Relaxed structures from a DFT study of the Pd vacancy on Si-terminated MnP-type PdSi(011)

They can include metastable forms and reference structures, such as a clean host or a free molecule. Learned potentials proposed many of the starting structures, and made any amorphous part.

A slab (Pd95Si112), relaxed in r2SCAN with the first 80 atoms held:
207
Lattice="11.1664 -14.0693 0 11.1664 14.0693 0 0 0 24" pbc="T T F"
Si 12.149 -9.402 6.5
Si 7.393 -5.885 6.5
Si 12.976 -5.885 6.5
Si 6.565 -2.368 6.5
Si 12.149 -2.368 6.5
Si 17.732 -2.368 6.5
Si 1.809 1.149 6.5
Si 7.393 1.149 6.5
Si 12.976 1.15 6.5
Si 18.559 1.15 6.5
Si 6.566 4.667 6.5
Si 12.149 4.667 6.5
Si 17.732 4.667 6.5
Si 7.393 8.184 6.5
Si 12.976 8.184 6.5
Si 12.149 11.701 6.5
Si 9.357 -11.302 7.569
Si 10.184 -7.784 7.569
Si 15.767 -7.784 7.569
Si 3.774 -4.267 7.569
Si 9.357 -4.267 7.569
Si 14.94 -4.267 7.569
Si 4.601 -0.75 7.569
Si 10.184 -0.75 7.569
Si 15.767 -0.75 7.569
Si 21.351 -0.75 7.569
Si 3.774 2.768 7.569
Si 9.357 2.768 7.569
Si 14.94 2.768 7.569
Si 10.184 6.285 7.569
Si 15.767 6.285 7.569
Si 9.357 9.802 7.569
Pd 11.183 -12.709 8.361
Pd 8.358 -9.191 8.361
Pd 13.942 -9.191 8.361
Pd 5.6 -5.674 8.361
Pd 11.183 -5.674 8.361
Pd 16.766 -5.674 8.361
Pd 2.775 -2.157 8.361
Pd 8.358 -2.157 8.361
Pd 13.942 -2.157 8.361
Pd 19.525 -2.157 8.361
Pd 5.6 1.361 8.361
Pd 11.183 1.361 8.361
Pd 16.766 1.361 8.361
Pd 8.358 4.878 8.361
Pd 13.941 4.878 8.361
Pd 11.183 8.395 8.361
Pd 11.15 -9.821 8.715
Pd 8.391 -6.303 8.715
Pd 13.975 -6.303 8.715
Pd 5.567 -2.786 8.715
Pd 11.15 -2.786 8.715
Pd 16.733 -2.786 8.715
Pd 2.808 0.731 8.715
Pd 8.391 0.731 8.715
Pd 13.974 0.731 8.715
Pd 19.558 0.731 8.715
Pd 5.567 4.248 8.715
Pd 11.15 4.248 8.715
Pd 16.733 4.248 8.715
Pd 8.391 7.766 8.715
Pd 13.974 7.766 8.715
Pd 11.15 11.283 8.715
Si 12.976 -11.228 9.507
Si 6.566 -7.71 9.507
Si 12.149 -7.71 9.507
Si 7.393 -4.193 9.507
Si 12.976 -4.193 9.507
Si 18.559 -4.193 9.507
Si 0.982 -0.676 9.507
Si 6.565 -0.676 9.507
Si 12.149 -0.676 9.507
Si 17.732 -0.676 9.507
Si 7.393 2.841 9.507
Si 12.976 2.841 9.507
Si 18.559 2.841 9.507
Si 6.566 6.359 9.507
Si 12.149 6.359 9.507
Si 12.976 9.876 9.507
Si 9.363 -9.736 10.589
Si 10.176 -6.217 10.581
Si 15.774 -6.193 10.596
Si 3.784 -2.693 10.587
Si 9.352 -2.693 10.578
Si 14.947 -2.695 10.587
Si 4.602 0.826 10.584
Si 10.181 0.834 10.58
Si 15.764 0.831 10.582
Si 21.366 0.805 10.591
Si 14.947 4.336 10.588
Si 3.787 4.359 10.584
Si 9.361 4.354 10.586
Si 10.17 7.846 10.563
Si 15.774 7.85 10.582
Si 9.367 11.377 10.596
Pd 19.502 -0.599 11.31
Pd 11.201 9.951 11.314
Pd 11.2 -11.165 11.386
Pd 8.343 -7.639 11.376
Pd 13.936 -7.63 11.393
Pd 5.626 -4.12 11.369
Pd 11.18 -4.117 11.361
Pd 16.785 -4.105 11.395
Pd 2.759 -0.589 11.363
Pd 8.352 -0.593 11.366
Pd 13.921 -0.592 11.359
Pd 5.615 2.925 11.376
Pd 11.194 2.926 11.381
Pd 16.786 2.911 11.399
Pd 8.339 6.448 11.38
Pd 13.929 6.427 11.378
Pd 11.137 -8.266 11.702
Pd 8.402 -4.742 11.7
Pd 13.981 -4.744 11.686
Pd 5.552 -1.228 11.688
Pd 11.125 -1.22 11.692
Pd 16.723 -1.219 11.668
Pd 2.826 2.308 11.672
Pd 8.408 2.309 11.704
Pd 13.991 2.293 11.708
Pd 19.582 2.276 11.714
Pd 5.561 5.82 11.703
Pd 11.128 5.826 11.714
Pd 16.712 5.81 11.712
Pd 14.009 9.297 11.679
Pd 8.404 9.35 11.731
Pd 11.13 12.816 11.756
Si 12.951 -2.635 12.45
Si 12.983 11.42 12.406
Si 12.965 -9.672 12.486
Si 6.567 -6.143 12.485
Si 12.156 -6.144 12.475
Si 7.371 -2.622 12.481
Si 1.024 0.869 12.487
Si 6.58 0.88 12.459
Si 12.16 0.887 12.481
Si 17.767 0.868 12.48
Si 7.381 4.418 12.491
Si 12.957 4.402 12.479
Si 18.55 4.399 12.478
Si 12.179 7.931 12.498
Si 6.573 7.951 12.518
Si 18.597 -2.584 12.558
Si 10.183 9.299 13.486
Si 14.938 -1.204 13.624
Si 10.19 -11.822 13.673
Si 9.376 -8.273 13.664
Si 14.963 -8.242 13.676
Si 15.777 -4.756 13.69
Si 4.549 -4.732 13.664
Si 10.17 -4.739 13.653
Si 20.67 -1.417 13.664
Si 3.713 -1.233 13.714
Si 9.364 -1.214 13.658
Si 4.596 2.315 13.659
Si 10.165 2.321 13.668
Si 15.762 2.273 13.697
Si 14.945 5.834 13.681
Si 9.374 5.875 13.683
Pd 16.798 -2.669 14.185
Pd 2.773 0.916 14.213
Pd 11.24 -9.698 14.307
Pd 8.305 -6.158 14.286
Pd 13.876 -6.136 14.273
Pd 5.621 -2.633 14.262
Pd 11.232 -2.629 14.272
Pd 19.534 0.785 14.302
Pd 8.302 0.895 14.277
Pd 13.887 0.889 14.306
Pd 5.658 4.399 14.322
Pd 11.224 4.43 14.304
Pd 16.824 4.382 14.289
Pd 13.867 7.923 14.339
Pd 8.288 8.03 14.328
Pd 11.195 -13.97 14.512
Pd 8.39 -10.413 14.524
Pd 11.162 -6.862 14.534
Pd 16.719 -6.851 14.506
Pd 2.66 -3.311 14.467
Pd 8.368 -3.343 14.531
Pd 13.948 -3.334 14.503
Pd 16.795 0.139 14.529
Pd 5.583 0.164 14.507
Pd 11.164 0.19 14.539
Pd 13.947 3.708 14.545
Pd 13.967 -10.34 14.558
Pd 5.584 -6.861 14.551
Pd 8.368 3.73 14.56
Pd 11.165 7.276 14.578
Si 18.756 -1.557 15.09
Si 18.492 -4.045 15.214
Si 11.835 11.975 15.211
Si 12.186 -11.865 15.253
Si 7.433 -8.274 15.314
Si 13.009 -8.233 15.32
Si 6.514 -4.728 15.295
Si 12.116 -4.729 15.323
Si 7.406 -1.224 15.316
Si 13.016 -1.224 15.311
Si 17.765 2.225 15.26
Si 6.525 2.278 15.317
Si 12.104 2.313 15.338
Si 12.991 5.841 15.326
Si 7.411 5.897 15.267
Pd 9.716 10.726 15.267
Si 11.95 9.508 15.438

A slab (Pd95Si112), relaxed in r2SCAN with the first 80 atoms held:
207
Lattice="11.1664 -14.0693 0 11.1664 14.0693 0 0 0 24" pbc="T T F"
Si 12.149 -9.402 6.5
Si 7.393 -5.885 6.5
Si 12.976 -5.885 6.5
Si 6.565 -2.368 6.5
Si 12.149 -2.368 6.5
Si 17.732 -2.368 6.5
Si 1.809 1.149 6.5
Si 7.393 1.149 6.5
Si 12.976 1.15 6.5
Si 18.559 1.15 6.5
Si 6.566 4.667 6.5
Si 12.149 4.667 6.5
Si 17.732 4.667 6.5
Si 7.393 8.184 6.5
Si 12.976 8.184 6.5
Si 12.149 11.701 6.5
Si 9.357 -11.302 7.569
Si 10.184 -7.784 7.569
Si 15.767 -7.784 7.569
Si 3.774 -4.267 7.569
Si 9.357 -4.267 7.569
Si 14.94 -4.267 7.569
Si 4.601 -0.75 7.569
Si 10.184 -0.75 7.569
Si 15.767 -0.75 7.569
Si 21.351 -0.75 7.569
Si 3.774 2.768 7.569
Si 9.357 2.768 7.569
Si 14.94 2.768 7.569
Si 10.184 6.285 7.569
Si 15.767 6.285 7.569
Si 9.357 9.802 7.569
Pd 11.183 -12.709 8.361
Pd 8.358 -9.191 8.361
Pd 13.942 -9.191 8.361
Pd 5.6 -5.674 8.361
Pd 11.183 -5.674 8.361
Pd 16.766 -5.674 8.361
Pd 2.775 -2.157 8.361
Pd 8.358 -2.157 8.361
Pd 13.942 -2.157 8.361
Pd 19.525 -2.157 8.361
Pd 5.6 1.361 8.361
Pd 11.183 1.361 8.361
Pd 16.766 1.361 8.361
Pd 8.358 4.878 8.361
Pd 13.941 4.878 8.361
Pd 11.183 8.395 8.361
Pd 11.15 -9.821 8.715
Pd 8.391 -6.303 8.715
Pd 13.975 -6.303 8.715
Pd 5.567 -2.786 8.715
Pd 11.15 -2.786 8.715
Pd 16.733 -2.786 8.715
Pd 2.808 0.731 8.715
Pd 8.391 0.731 8.715
Pd 13.974 0.731 8.715
Pd 19.558 0.731 8.715
Pd 5.567 4.248 8.715
Pd 11.15 4.248 8.715
Pd 16.733 4.248 8.715
Pd 8.391 7.766 8.715
Pd 13.974 7.766 8.715
Pd 11.15 11.283 8.715
Si 12.976 -11.228 9.507
Si 6.566 -7.71 9.507
Si 12.149 -7.71 9.507
Si 7.393 -4.193 9.507
Si 12.976 -4.193 9.507
Si 18.559 -4.193 9.507
Si 0.982 -0.676 9.507
Si 6.565 -0.676 9.507
Si 12.149 -0.676 9.507
Si 17.732 -0.676 9.507
Si 7.393 2.841 9.507
Si 12.976 2.841 9.507
Si 18.559 2.841 9.507
Si 6.566 6.359 9.507
Si 12.149 6.359 9.507
Si 12.976 9.876 9.507
Si 9.357 -9.734 10.585
Si 10.182 -6.203 10.581
Si 15.753 -6.234 10.579
Si 3.742 -2.677 10.618
Si 9.367 -2.694 10.582
Si 14.937 -2.7 10.58
Si 4.563 0.802 10.59
Si 10.195 0.824 10.578
Si 15.77 0.818 10.587
Si 21.365 0.835 10.589
Si 3.754 4.327 10.587
Si 9.367 4.343 10.579
Si 14.949 4.344 10.581
Si 10.182 7.849 10.585
Si 15.76 7.879 10.59
Si 9.37 11.341 10.555
Pd 11.212 -11.116 11.295
Pd 19.489 -0.607 11.259
Pd 5.612 2.902 11.292
Pd 13.93 -7.652 11.404
Pd 8.35 -7.633 11.375
Pd 5.602 -4.099 11.393
Pd 11.204 -4.115 11.376
Pd 16.766 -4.138 11.351
Pd 2.737 -0.606 11.412
Pd 8.356 -0.598 11.358
Pd 13.925 -0.602 11.371
Pd 11.207 2.918 11.378
Pd 16.78 2.916 11.372
Pd 8.348 6.43 11.382
Pd 13.937 6.439 11.366
Pd 11.2 9.938 11.377
Pd 11.142 -8.243 11.684
Pd 8.408 -4.737 11.696
Pd 13.993 -4.747 11.717
Pd 5.529 -1.205 11.718
Pd 11.144 -1.223 11.7
Pd 16.697 -1.238 11.704
Pd 8.429 2.297 11.692
Pd 13.995 2.292 11.696
Pd 19.587 2.279 11.703
Pd 5.551 5.789 11.703
Pd 11.143 5.805 11.701
Pd 16.724 5.817 11.699
Pd 8.398 9.317 11.691
Pd 13.986 9.344 11.727
Pd 11.104 12.846 11.706
Pd 2.79 2.263 11.751
Si 12.934 -9.7 12.505
Si 6.582 -6.142 12.477
Si 12.165 -6.148 12.491
Si 18.489 -2.658 12.476
Si 7.38 -2.618 12.47
Si 12.971 -2.631 12.485
Si 6.614 0.882 12.456
Si 12.175 0.885 12.48
Si 17.757 0.874 12.476
Si 7.379 4.391 12.48
Si 12.979 4.405 12.48
Si 18.554 4.389 12.457
Si 6.566 7.908 12.473
Si 12.183 7.905 12.482
Si 0.856 0.967 12.613
Si 12.899 11.45 12.568
Si 20.441 -1.282 13.401
Si 4.694 2.369 13.527
Si 10.155 9.291 13.642
Si 10.298 -11.852 13.744
Si 14.972 -8.26 13.678
Si 9.372 -8.24 13.656
Si 4.599 -4.718 13.685
Si 10.175 -4.72 13.665
Si 15.764 -4.731 13.675
Si 3.791 -1.18 13.744
Si 9.371 -1.204 13.655
Si 14.99 -1.215 13.667
Si 10.185 2.307 13.662
Si 15.782 2.278 13.666
Si 9.39 5.823 13.664
Si 14.967 5.817 13.665
Pd 11.188 -9.662 14.226
Pd 13.896 -6.174 14.316
Pd 8.31 -6.137 14.293
Pd 5.679 -2.587 14.298
Pd 11.24 -2.617 14.293
Pd 1.573 -0.543 14.253
Pd 8.307 0.898 14.284
Pd 13.915 0.881 14.294
Pd 19.557 0.864 14.274
Pd 5.69 4.426 14.34
Pd 11.254 4.407 14.296
Pd 16.846 4.387 14.273
Pd 8.306 7.905 14.275
Pd 13.908 7.921 14.325
Pd 11.042 11.402 14.319
Pd 16.82 -2.638 14.36
Pd 8.408 -10.39 14.492
Pd 14.036 -10.412 14.498
Pd 5.604 -6.856 14.543
Pd 19.487 -3.363 14.525
Pd 2.851 -3.316 14.511
Pd 8.378 -3.312 14.534
Pd 13.963 -3.339 14.544
Pd 5.566 0.244 14.539
Pd 11.179 0.188 14.54
Pd 8.396 3.713 14.543
Pd 13.977 3.689 14.538
Pd 11.167 -6.833 14.551
Pd 16.764 -6.849 14.553
Pd 16.818 0.174 14.569
Pd 11.194 7.218 14.552
Si 3.062 1.181 14.853
Si 12.944 -8.38 15.224
Si 12.152 9.419 15.218
Si 7.456 -8.274 15.319
Si 6.532 -4.713 15.319
Si 12.123 -4.725 15.323
Si 7.426 -1.179 15.346
Si 13.025 -1.214 15.319
Si 12.134 2.303 15.33
Si 17.765 2.281 15.3
Si 13.035 5.81 15.341
Si 17.694 -4.739 15.361
Si 18.693 -1.213 15.439
Si 6.548 2.326 15.354
Si 7.457 5.838 15.357
Si 21.097 -0.777 15.665

A slab (Pd95Si112), relaxed in r2SCAN with the first 80 atoms held:
207
Lattice="11.1664 -14.0693 0 11.1664 14.0693 0 0 0 24" pbc="T T F"
Si 12.149 -9.402 6.5
Si 7.393 -5.885 6.5
Si 12.976 -5.885 6.5
Si 6.565 -2.368 6.5
Si 12.149 -2.368 6.5
Si 17.732 -2.368 6.5
Si 1.809 1.149 6.5
Si 7.393 1.149 6.5
Si 12.976 1.15 6.5
Si 18.559 1.15 6.5
Si 6.566 4.667 6.5
Si 12.149 4.667 6.5
Si 17.732 4.667 6.5
Si 7.393 8.184 6.5
Si 12.976 8.184 6.5
Si 12.149 11.701 6.5
Si 9.357 -11.302 7.569
Si 10.184 -7.784 7.569
Si 15.767 -7.784 7.569
Si 3.774 -4.267 7.569
Si 9.357 -4.267 7.569
Si 14.94 -4.267 7.569
Si 4.601 -0.75 7.569
Si 10.184 -0.75 7.569
Si 15.767 -0.75 7.569
Si 21.351 -0.75 7.569
Si 3.774 2.768 7.569
Si 9.357 2.768 7.569
Si 14.94 2.768 7.569
Si 10.184 6.285 7.569
Si 15.767 6.285 7.569
Si 9.357 9.802 7.569
Pd 11.183 -12.709 8.361
Pd 8.358 -9.191 8.361
Pd 13.942 -9.191 8.361
Pd 5.6 -5.674 8.361
Pd 11.183 -5.674 8.361
Pd 16.766 -5.674 8.361
Pd 2.775 -2.157 8.361
Pd 8.358 -2.157 8.361
Pd 13.942 -2.157 8.361
Pd 19.525 -2.157 8.361
Pd 5.6 1.361 8.361
Pd 11.183 1.361 8.361
Pd 16.766 1.361 8.361
Pd 8.358 4.878 8.361
Pd 13.941 4.878 8.361
Pd 11.183 8.395 8.361
Pd 11.15 -9.821 8.715
Pd 8.391 -6.303 8.715
Pd 13.975 -6.303 8.715
Pd 5.567 -2.786 8.715
Pd 11.15 -2.786 8.715
Pd 16.733 -2.786 8.715
Pd 2.808 0.731 8.715
Pd 8.391 0.731 8.715
Pd 13.974 0.731 8.715
Pd 19.558 0.731 8.715
Pd 5.567 4.248 8.715
Pd 11.15 4.248 8.715
Pd 16.733 4.248 8.715
Pd 8.391 7.766 8.715
Pd 13.974 7.766 8.715
Pd 11.15 11.283 8.715
Si 12.976 -11.228 9.507
Si 6.566 -7.71 9.507
Si 12.149 -7.71 9.507
Si 7.393 -4.193 9.507
Si 12.976 -4.193 9.507
Si 18.559 -4.193 9.507
Si 0.982 -0.676 9.507
Si 6.565 -0.676 9.507
Si 12.149 -0.676 9.507
Si 17.732 -0.676 9.507
Si 7.393 2.841 9.507
Si 12.976 2.841 9.507
Si 18.559 2.841 9.507
Si 6.566 6.359 9.507
Si 12.149 6.359 9.507
Si 12.976 9.876 9.507
Si 9.368 -9.731 10.583
Si 10.178 -6.208 10.578
Si 15.765 -6.212 10.587
Si 3.746 -2.669 10.617
Si 9.358 -2.699 10.582
Si 14.944 -2.695 10.584
Si 4.573 0.808 10.594
Si 10.192 0.826 10.578
Si 15.763 0.825 10.584
Si 21.359 0.832 10.591
Si 3.77 4.343 10.585
Si 9.361 4.344 10.579
Si 14.939 4.342 10.577
Si 10.176 7.852 10.572
Si 15.758 7.869 10.582
Si 9.372 11.4 10.603
Pd 11.187 -11.152 11.386
Pd 8.344 -7.634 11.373
Pd 13.929 -7.633 11.395
Pd 5.608 -4.108 11.362
Pd 11.197 -4.119 11.372
Pd 16.783 -4.114 11.371
Pd 2.739 -0.605 11.426
Pd 8.359 -0.595 11.359
Pd 13.923 -0.6 11.369
Pd 19.495 -0.582 11.384
Pd 5.606 2.913 11.351
Pd 11.196 2.921 11.373
Pd 16.773 2.93 11.368
Pd 8.346 6.436 11.374
Pd 13.929 6.433 11.364
Pd 11.203 9.947 11.363
Pd 11.136 -8.251 11.693
Pd 8.409 -4.744 11.698
Pd 13.986 -4.745 11.701
Pd 5.543 -1.222 11.686
Pd 11.138 -1.227 11.692
Pd 16.72 -1.231 11.691
Pd 2.789 2.288 11.666
Pd 8.418 2.296 11.691
Pd 13.982 2.293 11.698
Pd 19.57 2.302 11.683
Pd 5.552 5.806 11.7
Pd 11.131 5.812 11.703
Pd 16.711 5.819 11.699
Pd 8.421 9.339 11.7
Pd 13.99 9.314 11.696
Pd 11.097 12.865 11.675
Si 6.595 0.877 12.446
Si 17.726 0.896 12.446
Si 12.959 -9.676 12.466
Si 6.575 -6.142 12.476
Si 12.16 -6.147 12.488
Si 7.372 -2.62 12.462
Si 12.964 -2.634 12.477
Si 18.573 -2.626 12.465
Si 12.159 0.885 12.478
Si 7.375 4.397 12.479
Si 12.96 4.402 12.477
Si 18.537 4.407 12.463
Si 6.594 7.925 12.47
Si 12.166 7.91 12.465
Si 12.902 11.427 12.516
Si 0.925 0.894 12.694
Si 4.586 -4.747 13.64
Si 9.37 -1.215 13.646
Si 4.646 2.344 13.623
Si 10.193 -11.849 13.745
Si 9.357 -8.253 13.658
Si 14.966 -8.251 13.687
Si 10.17 -4.731 13.659
Si 15.762 -4.731 13.657
Si 14.953 -1.227 13.652
Si 10.171 2.309 13.66
Si 15.749 2.305 13.655
Si 9.369 5.838 13.664
Si 14.942 5.825 13.66
Si 10.248 9.388 13.661
Si 3.687 -1.241 13.849
Si 20.811 -1.093 13.765
Pd 11.201 -9.664 14.228
Pd 2.858 0.921 14.185
Pd 19.451 0.87 14.229
Pd 13.894 -6.155 14.298
Pd 8.303 -6.148 14.295
Pd 5.653 -2.626 14.267
Pd 11.232 -2.626 14.287
Pd 16.843 -2.635 14.266
Pd 0.928 -1.172 14.305
Pd 8.308 0.889 14.271
Pd 13.894 0.884 14.287
Pd 5.668 4.424 14.32
Pd 11.226 4.411 14.297
Pd 16.81 4.405 14.275
Pd 13.89 7.904 14.326
Pd 8.33 7.959 14.283
Pd 8.363 -10.387 14.505
Pd 13.947 -10.375 14.519
Pd 5.59 -6.855 14.546
Pd 11.162 -6.844 14.549
Pd 16.777 -6.834 14.535
Pd 2.826 -3.371 14.493
Pd 8.367 -3.333 14.519
Pd 13.96 -3.342 14.54
Pd 5.605 0.184 14.498
Pd 11.167 0.181 14.538
Pd 16.745 0.187 14.511
Pd 8.371 3.714 14.544
Pd 13.947 3.699 14.541
Pd 11.168 7.231 14.537
Pd 19.583 -3.282 14.553
Si 12.132 -12.108 15.094
Si 7.43 -8.269 15.326
Si 12.964 -8.306 15.264
Si 6.511 -4.717 15.305
Si 12.114 -4.729 15.332
Si 17.725 -4.708 15.322
Si 7.418 -1.213 15.314
Si 13.011 -1.219 15.32
Si 18.652 -1.176 15.25
Si 6.529 2.288 15.335
Si 12.111 2.297 15.329
Si 17.688 2.303 15.327
Si 7.452 5.85 15.342
Si 12.997 5.82 15.326
Si 12.139 9.389 15.32
Si 10.711 11.21 15.35

A slab (Pd95Si112), relaxed in r2SCAN with the first 80 atoms held:
207
Lattice="11.1664 -14.0693 0 11.1664 14.0693 0 0 0 24" pbc="T T F"
Si 12.149 -9.402 6.5
Si 7.393 -5.885 6.5
Si 12.976 -5.885 6.5
Si 6.565 -2.368 6.5
Si 12.149 -2.368 6.5
Si 17.732 -2.368 6.5
Si 1.809 1.149 6.5
Si 7.393 1.149 6.5
Si 12.976 1.15 6.5
Si 18.559 1.15 6.5
Si 6.566 4.667 6.5
Si 12.149 4.667 6.5
Si 17.732 4.667 6.5
Si 7.393 8.184 6.5
Si 12.976 8.184 6.5
Si 12.149 11.701 6.5
Si 9.357 -11.302 7.569
Si 10.184 -7.784 7.569
Si 15.767 -7.784 7.569
Si 3.774 -4.267 7.569
Si 9.357 -4.267 7.569
Si 14.94 -4.267 7.569
Si 4.601 -0.75 7.569
Si 10.184 -0.75 7.569
Si 15.767 -0.75 7.569
Si 21.351 -0.75 7.569
Si 3.774 2.768 7.569
Si 9.357 2.768 7.569
Si 14.94 2.768 7.569
Si 10.184 6.285 7.569
Si 15.767 6.285 7.569
Si 9.357 9.802 7.569
Pd 11.183 -12.709 8.361
Pd 8.358 -9.191 8.361
Pd 13.942 -9.191 8.361
Pd 5.6 -5.674 8.361
Pd 11.183 -5.674 8.361
Pd 16.766 -5.674 8.361
Pd 2.775 -2.157 8.361
Pd 8.358 -2.157 8.361
Pd 13.942 -2.157 8.361
Pd 19.525 -2.157 8.361
Pd 5.6 1.361 8.361
Pd 11.183 1.361 8.361
Pd 16.766 1.361 8.361
Pd 8.358 4.878 8.361
Pd 13.941 4.878 8.361
Pd 11.183 8.395 8.361
Pd 11.15 -9.821 8.715
Pd 8.391 -6.303 8.715
Pd 13.975 -6.303 8.715
Pd 5.567 -2.786 8.715
Pd 11.15 -2.786 8.715
Pd 16.733 -2.786 8.715
Pd 2.808 0.731 8.715
Pd 8.391 0.731 8.715
Pd 13.974 0.731 8.715
Pd 19.558 0.731 8.715
Pd 5.567 4.248 8.715
Pd 11.15 4.248 8.715
Pd 16.733 4.248 8.715
Pd 8.391 7.766 8.715
Pd 13.974 7.766 8.715
Pd 11.15 11.283 8.715
Si 12.976 -11.228 9.507
Si 6.566 -7.71 9.507
Si 12.149 -7.71 9.507
Si 7.393 -4.193 9.507
Si 12.976 -4.193 9.507
Si 18.559 -4.193 9.507
Si 0.982 -0.676 9.507
Si 6.565 -0.676 9.507
Si 12.149 -0.676 9.507
Si 17.732 -0.676 9.507
Si 7.393 2.841 9.507
Si 12.976 2.841 9.507
Si 18.559 2.841 9.507
Si 6.566 6.359 9.507
Si 12.149 6.359 9.507
Si 12.976 9.876 9.507
Si 9.357 -9.721 10.579
Si 10.178 -6.205 10.582
Si 15.763 -6.206 10.578
Si 3.768 -2.672 10.592
Si 9.359 -2.69 10.585
Si 14.943 -2.692 10.578
Si 4.575 0.845 10.598
Si 10.186 0.828 10.581
Si 15.765 0.827 10.58
Si 21.355 0.825 10.586
Si 3.768 4.33 10.584
Si 9.364 4.347 10.579
Si 14.946 4.347 10.58
Si 10.181 7.865 10.582
Si 15.763 7.866 10.583
Si 9.362 11.374 10.582
Pd 11.195 -11.141 11.368
Pd 8.344 -7.629 11.381
Pd 13.927 -7.631 11.359
Pd 5.605 -4.105 11.38
Pd 11.196 -4.115 11.381
Pd 16.779 -4.114 11.376
Pd 2.761 -0.575 11.421
Pd 8.349 -0.591 11.377
Pd 13.932 -0.597 11.371
Pd 19.506 -0.596 11.359
Pd 5.616 2.93 11.384
Pd 11.203 2.925 11.371
Pd 16.777 2.922 11.373
Pd 8.346 6.439 11.376
Pd 13.929 6.436 11.378
Pd 11.199 9.956 11.381
Pd 11.126 -8.253 11.698
Pd 8.404 -4.736 11.7
Pd 13.992 -4.737 11.701
Pd 5.553 -1.209 11.683
Pd 11.138 -1.224 11.699
Pd 16.712 -1.223 11.697
Pd 8.417 2.302 11.692
Pd 13.994 2.296 11.697
Pd 19.573 2.297 11.695
Pd 5.548 5.817 11.694
Pd 11.134 5.816 11.703
Pd 16.719 5.816 11.703
Pd 8.405 9.329 11.699
Pd 13.99 9.329 11.695
Pd 11.133 12.834 11.693
Pd 2.821 2.295 11.783
Si 0.992 0.885 12.445
Si 12.957 -9.648 12.472
Si 6.574 -6.14 12.478
Si 12.166 -6.148 12.478
Si 7.367 -2.624 12.471
Si 12.964 -2.628 12.482
Si 18.543 -2.627 12.474
Si 6.585 0.901 12.452
Si 12.17 0.887 12.472
Si 17.745 0.888 12.473
Si 7.376 4.407 12.477
Si 12.961 4.403 12.479
Si 18.544 4.403 12.482
Si 6.578 7.922 12.476
Si 12.163 7.924 12.478
Si 12.984 11.449 12.487
Si 14.943 -8.245 13.646
Si 20.512 -1.212 13.641
Si 10.157 -11.742 13.657
Si 9.369 -8.242 13.669
Si 4.581 -4.707 13.666
Si 10.174 -4.729 13.666
Si 15.759 -4.725 13.665
Si 9.372 -1.209 13.654
Si 14.953 -1.207 13.662
Si 4.518 2.229 13.677
Si 10.183 2.316 13.655
Si 15.759 2.314 13.661
Si 9.364 5.826 13.665
Si 14.955 5.822 13.66
Si 10.17 9.346 13.663
Si 3.746 -1.065 13.754
Pd 11.238 -9.666 14.295
Pd 8.305 -6.136 14.294
Pd 13.894 -6.136 14.296
Pd 5.627 -2.595 14.287
Pd 11.23 -2.623 14.291
Pd 16.819 -2.62 14.295
Pd 8.334 0.892 14.279
Pd 13.896 0.897 14.294
Pd 19.465 0.899 14.289
Pd 5.629 4.385 14.262
Pd 11.231 4.417 14.301
Pd 16.817 4.418 14.3
Pd 8.303 7.929 14.294
Pd 13.892 7.909 14.284
Pd 11.225 11.457 14.283
Pd 11.174 -13.85 14.5
Pd 13.95 -10.416 14.499
Pd 11.175 -6.852 14.54
Pd 16.749 -6.855 14.533
Pd 5.585 -6.834 14.543
Pd 2.777 -3.364 14.544
Pd 8.363 -3.325 14.529
Pd 13.955 -3.327 14.546
Pd 19.534 -3.328 14.541
Pd 5.624 0.197 14.496
Pd 11.177 0.19 14.534
Pd 16.757 0.193 14.537
Pd 8.364 3.702 14.537
Pd 13.953 3.706 14.543
Pd 11.167 7.23 14.543
Pd 8.366 -10.354 14.557
Si 1.858 -1.119 15.119
Si 12.205 -11.832 15.199
Si 13.025 -8.259 15.318
Si 7.426 -8.232 15.336
Si 6.513 -4.699 15.321
Si 12.114 -4.73 15.332
Si 17.693 -4.729 15.334
Si 7.447 -1.211 15.329
Si 13.012 -1.208 15.334
Si 18.603 -1.2 15.34
Si 6.512 2.301 15.299
Si 12.113 2.307 15.334
Si 17.692 2.31 15.345
Si 7.409 5.809 15.316
Si 13.012 5.827 15.328
Si 12.116 9.352 15.329
